Computed values

## gold adatom on platinum (100)
r2SCAN+rVV10 results
remark: this method missed its lab check on barriers
lowest hopping diffusion barrier: 0.666 eV
E_a for exchange with a surface atom: 0.603 eV

## AlN(0001), with three F for every four top Al atoms, surface Al atom (bonded to 3 N, and to N of the adsorbate; 1.8 Å below the adsorbate-free surface's top heavy atom) beside intact adsorbed NH3, coverage 1.00 per nm²
r2SCAN ΔSCF on r2SCAN+rVV10 geometries results
remark: its lab check passed, but had no case like this; the slab has an unscreened polarization field; a bond of the surface opens
relaxation contribution to the Al 2p3/2 chemical shift with respect to the substrate peak: 0.26 eV

## amorphous gallium zinc oxide with an atomic Ga:Zn ratio of 1:1, 90 O atoms, defect-free quenched configuration #7
HSE06 on r2SCAN geometries results
remark: such values missed their lab check; a learned potential made the glass
mean absolute ¹⁷O quadrupolar coupling constant C_Q over all sites: 4.22 MHz
average magnitude of C_Q(¹⁷O) for the 60 O atoms bonded to 3 metals: 4.94 MHz
average magnitude of C_Q(¹⁷O) for the 30 O atoms bonded to 4 metals: 2.78 MHz

## parallel bilayer of H-WTe2 on ZrS2 in AbC AbA stacking, stacking written from the bottom layer up, anion sites capitalized, lattice mismatch fully accommodated by strain
HSE06 on r2SCAN+rVV10 geometries results
remark: not checked against measurements; rough, as the gap is nearly or fully closed
calculated bandgap: 0.0 eV

## gas-phase protolysis B(CH3)3 + CH3C(O)OH → B(CH3)2(OC(CH3)(O)) + CH4
transition-state theory with Eckart tunneling on CCSD(T)//ωB97X-D3(BJ) results
remark: the same calculation in ωB97M-V missed its lab check on rates
log10 rate constant (cm3 molecule-1 s-1, 100 °C, high-P limit): -20.1
log10 rate constant (cm3 molecule-1 s-1, 200 °C, high-P limit): -19.2
log10 rate constant (cm3 molecule-1 s-1, 300 °C, high-P limit): -18.5
log10 rate constant (cm3 molecule-1 s-1, 400 °C, high-P limit): -18.0

## oxidation by aqueous H2O2 plus HCl of the Si-Si back bond of SiHF-Si on an edge of an H-capped Si10 cluster ((100) model), 3 extra waters included explicitly, relative to the preassociated etchant at 1 M, single-step oxidation path
LC-ωPBE-D3(BJ)/SMD//B3LYP-D4 results
remark: this method missed its lab check
Gibbs energy of activation at 25 °C taken as the largest increase from the reactants or any preceding minimum: 102.1 kJ mol⁻¹
log10(k_Eyring/s⁻¹) per bond at 25 °C with 1 mol/L pre-associated etchant: -5.1

## α-cristobalite SiO2(101) with 4.9 single silanols per nm², reaction O-Ti(C5H5)(NMe2)2* + H2O → O-Ti(C5H5)(NMe2)(OH)* + HNMe2 (co-reactant's ligand exchange; following O-H* + TiCp(NMe2)3 → O-Ti(C5H5)(NMe2)2* + HNMe2; the grafted Ti is bonded to one O of the surface), 1.63 nm² cell
r2SCAN+rVV10 results
remark: not checked against measurements
reactant adsorption energy (negative if bound): -0.80 eV
reaction energy from separated reactants to separated products: -0.56 eV
energy of reaction with all products still adsorbed, relative to the isolated reactants: -0.55 eV
ΔE for desorption of the volatile product: -0.01 eV

## the reaction MoO(acac)2(OH)* + H* → MoO(acac)2* + H2O* on Mo(111), acac: acetylacetonate
optB88-vdW//rev-vdW-DF2 results
remark: the same calculation in rev-vdW-DF2 missed its lab check; close to its periodic image, so may depend on the cell's size; the barrier may be far too high, as the path may not begin at the reactant's lowest pose; only an estimate, as no saddle converged
ΔE‡ from the separately adsorbed reactants: 2.74 eV

## BaTiO3 (perovskite, 8 f.u. cell, 1 Bi in place of Ba, 1 Sc in place of Ti), one stress-free SQS supercell, R3m symmetry, a_pc ≤ b_pc ≤ c_pc
PBEsol on r2SCAN+rVV10 geometries results
remark: not checked against measurements
avg. Ti Born effective charge (BEC, aa component): 5.87 e
average Z*_bb(Ti): 5.87 e
average Born effective charge of Ti along the c axis: 5.87 e
avg. Sc Born effective charge (BEC, aa component): 4.69 e
average Z*_bb(Sc): 4.69 e
average Born effective charge of Sc along the c axis: 4.69 e

## β-N4Si3, Ge-C pair (Ge_Si–C_Si), total magnetic moment 1 μB for q = +1 and 0 μB for q = 0, metastable configuration at q = 0
HSE06 results
remark: such energies were too low in their lab check
vertical luminescence energy for conduction-band electron capture, initial defect charge +1: 3.63 eV
vertical photoionization energy for hole emission from charge state +1: 2.14 eV

## Si–Ge bond cleavage in SiH2(OH)-GeH3 (a cluster model of SiGe) by NH2O⁻ in aqueous solution, with 3 extra explicit water molecules and 1 M etchant, via an associative route
LC-ωPBE-D3(BJ)/SMD//B3LYP-D4 results
remark: this method missed its lab check; the change with temperature is unreliable; ωB97M-V's barriers for Ge and SiGe are far above those from measured etch rates
common logarithm of the transition-state theory (TST) rate per bond per second in 1 molar etchant at 80 °C: 8.1

## gas-phase dissociative electron attachment e⁻ + V(SiMe3)Cl3 → V(SiMe3)Cl2⁻ + Cl
ωB97M-V//ωB97X-D3(BJ) results
remark: not checked against measurements
thermochemical threshold at 0 K: 1.08 eV

## layered hexagonal ZnO alloyed with Na and Ga (16.7% and 16.7% of the cation sublattice, respectively), flat layers imposed, 0 GPa, Zn32Na8Ga8O48 quasirandom supercell, single configuration
r2SCAN+rVV10 results
CN_eff(Zn): 4.3
average length of bonds to Zn: 2.023 angstrom
CN_eff(Na): 4.9
average length of bonds to Na: 2.215 angstrom
CN_eff(Ga): 4.5
average length of bonds to Ga: 1.923 angstrom

## amorphous indium gallium zinc oxide with an atomic ratio of In:Ga:Zn = 5:1:6, Zn atom (bonded to 4 O; to 5 O without the defect; 2.55 Å from the defect) at an O vacancy (charge +2; the missing O was bonded to 2 In and 2 Zn; nearest metals Zn at 2.2 Å, In at 2.2 Å, Zn at 2.6 Å, In at 2.6 Å and Ga at 3.3 Å)
LAK on r2SCAN geometries results
remark: such values missed their lab check; a learned potential made the glass
⁶⁷Zn NMR quadrupolar coupling parameter C_Q: 13.6 MHz

## diamond cubic Si in Fd-3m, In on Si's site next to In on Si's site, net spin 0 μB at charge 0 and 1 μB at charge -1
DD-r2SCAN results
remark: such values missed their lab check
emission FWHM at 0 K for electron capture in charge state 0: 0.14 eV
0 K emission peak width (FWHM) for capture of a VBM hole by the -1 charge state: 0.12 eV

## amorphous indium gallium oxide with an atomic In:Ga ratio of 1:2, O atom (neighbours Ga at 1.84 Å (which has 4 O), Ga at 1.87 Å (5 O), Ga at 1.89 Å (6 O)), defect-free quenched configuration #6
r2SCAN ΔSCF results
remark: not checked against measurements; a learned potential made the glass
O 1s chemical shift in binding energy, referenced to the average of all O sites in the defect-free film: -0.47 eV

## gaseous BH(iPr)2, name: diisopropylborane
binary-encounter-Bethe (BEB) theory on Hartree-Fock orbitals with an ωB97M-V threshold results
remark: not checked against measurements
electron energy at the peak of the ionisation cross section: 74 eV

## amorphous indium gallium oxide with an atomic In:Ga ratio of 1:5, O atom (bonded to 1 In and 3 Ga; to 2 In and 2 Ga without the defect; 2.50 Å from the defect) at an O vacancy (charge +2; the missing O was bonded to 1 In and 2 Ga; nearest metals In at 2.3 Å, Ga at 2.5 Å, Ga at 2.9 Å, Ga at 3.1 Å and Ga at 3.3 Å)
r2SCAN results
remark: such values missed their lab check; a learned potential made the glass; includes a lasting rearrangement of the glass
¹⁷O quadrupolar coupling constant C_Q: 1.93 MHz
EFG asymmetry parameter η: 0.60

## NiSi in Pnma, #62, random substitution of silicon by antimony, concentration 6% on the silicon sublattice, 3.1 per 100 sites overall, frozen ions, orientationally averaged
PBEsol + Kubo-Greenwood results
remark: over 15% unsure, as the sampled cells differ; the extrapolation to zero broadening is over 20% unsure
ρ_res: 7.5 uOhm cm
residual electrical resistivity normalized by defect concentration: 2.4 μΩ cm per % of sites

## t-Hf0.5Zr0.5O2 (112) slab in vacuum (P42/nmc, 7 cation layers), 3.6 x 3.6 x 5.2 Å reference cell for hkl, interleaved Hf and Zr planes, uncovered surfaces
one-shot HSE06 on r2SCAN+rVV10 orbitals and geometries results
remark: this method missed its lab check; it may have no barrier to the lower form; only metastable; the k-mesh can miss a band edge
IE from the bulk valence band edge (higher-E_vac face): 7.95 eV
IE from the bulk valence band edge (lower-E_vac face): 7.81 eV

## Aurivillius-phase Bi2O9SrTa2 in Cmc21, #36, substitutional Er on the Sr site (Er_Sr), at the chemical-potential limit giving the lowest formation energy, Δμ(Er) = -6.69 eV, Δμ(Sr) = -5.08 eV (elemental references)
r2SCAN with HSE06 band edges results
remark: the guest's 4f shell is frozen; not checked against measurements
defect formation energy at the valence band maximum (q = +1): -2.24 eV
formation energy (E_F = E_g/2): -0.35 eV

## InN(000-1) surface with hydrogen adatoms, reaction Ga(CH3)3(g) + H* → Ga(CH3)2* + CH4(g) (exchange with a surface group; the molecule's C atom bonds to the surface group's H atom, and the rest of the molecule stays on the surface) at a surface N atom, 0.75 ML H coverage, 1.30 nm² surface cell
transition-state theory on r2SCAN+rVV10 results
remark: not checked against measurements
log10 r (r in s⁻¹ per free site), from the gas phase at 1 Torr and 400 °C: 2.0
log10 r (r in s⁻¹ per free site), from the gas phase at 1 Torr and 550 °C: 1.7
log10 r (r in s⁻¹ per free site), from the gas phase at 1 Torr and 700 °C: 1.4
log₁₀ of the first-order rate constant for reaction from the adsorbed state, in s⁻¹, at 400 °C: 2.6
log₁₀ of the first-order rate constant for reaction from the adsorbed state, in s⁻¹, at 550 °C: 4.6
log₁₀ of the first-order rate constant for reaction from the adsorbed state, in s⁻¹, at 700 °C: 6.1

## monoclinic HfO2, substitutional Rh on the Hf site (Rh_Hf), charge +1, spin 1, about C1 symmetry, nucleus: O with 1 Rh at 2.14 Å and 3 Hf at 2.17 to 2.37 Å, 2.14 Å from the atom with the most spin
PBEsol on HSE06 geometries results
Fermi contact hyperfine coupling a_iso of ¹⁷O: -1.70 MHz
axial component of the ¹⁷O hyperfine tensor, (A∥ − A_iso)/2: -3.50 MHz
¹⁷O nuclear quadrupole coupling e²Qq/h: -4.14 MHz
Voronoi spin population of the atom: 0.038 electrons

## amorphous In-Ga-Zn oxide (In:Ga:Zn = 1:3:2), O atom (bonded to 3 Ga at 1.85 to 1.89 Å), defect-free, quenched sample 8
r2SCAN results
remark: such values missed their lab check; a learned potential made the glass
¹⁷O quadrupolar coupling constant C_Q: 6.03 MHz
EFG asymmetry parameter η: 0.23